Computed values

We ran r2SCAN on FeCoIr2 (P4/mmm) and found that its maximum local moment m_max is 3.17 μB, its saturation magnetisation μ_0M_s is 0.00 T, its magnitude of the spin polarization at the Fermi level is 0.0 % and its FM stabilisation energy against the most favourable competing order is -159 meV per magnetic atom.
When ordered EuI1.25Br0.75 (#6) is calculated with r2SCAN+rVV10, the modulus of rigidity (G) is 13 GPa and the E-modulus is 36 GPa.
When NiRh2O6 (P42/mnm) is calculated with r2SCAN+U, the mean atomic volume is 10.1 Å³/atom.
Measurements on SrC2 (I4/mmm) find a density of 3.19 g/cm³ (pycnometry). We ran PBE on SrC2-I and found that its mass per unit volume is 3.20 g/cm³ and its E_coh per atom is 5.76 eV atom⁻¹.